Simulation summary

r2SCAN+rVV10 predicts that the band of the umbrella of CH3 bonded to Si (2 modes per cell) at the reacting site after the step O-H* + SiMe3Cl → O-SiMe2Cl* + CH4 on SiO2(101) (α-cristobalite, 4.9 single silanols/nm²) (simulation cell of 1.6 nm²) (remark: such values missed their lab check in r2SCAN+rVV10; the product may have lower forms) has a min. harmonic freq. in the band of 1278 cm^-1 and a highest harmonic frequency in the band of 1282 cm^-1. r2SCAN+rVV10 gives the band of the antisymmetric deformation of CH3 bonded to N (mixed with the antisymmetric deformation of CH3 bonded to Si; 4 modes per cell) at the reacting site after the step SiMe3(NMe2) → SiMe3* + NMe2* on adsorbate-free (0001) surface of the α polymorph of Al2O3 (simulation cell of 1.4 nm²) (remark: such values missed their lab check in r2SCAN+rVV10; the product may have lower forms) a min. harmonic freq. in the band of 1462 cm^-1, a highest harmonic frequency in the band of 1505 cm^-1, an ω_harm for an E-field along the surface normal of 1503 cm^-1 and a band position (harmonic, electric vector parallel to the surface) of 1473 cm^-1. r2SCAN+rVV10 gives the band of the torsion of OH bonded to Si (mixed with the motion of the slab's own bonds; 6 modes per cell) on Si(111) with each topmost Si atom capped by a single OH group (simulation cell of 1.2 nm²) (remark: an idealized termination) a min. harmonic freq. in the band of 313 cm^-1 and a highest harmonic frequency in the band of 332 cm^-1. r2SCAN+rVV10 gives the band of the bend of NH bonded to two Si (mixed with the antisymmetric Si-N stretch of NH bonded to two Si; the higher in wavenumber of 2 such; 9 modes per cell) on β-Si3N4(0001) with NH2 and NH coverages of 6.0 and 6.0 nm⁻² (simulation cell of 1.5 nm²) (remark: such values missed their lab check in r2SCAN+rVV10) a min. harmonic freq. in the band of 1208 cm^-1, a highest harmonic frequency in the band of 1250 cm^-1, an ω_harm for an E-field along the surface normal of 1250 cm^-1 and a band position (harmonic, electric vector parallel to the surface) of 1210 cm^-1.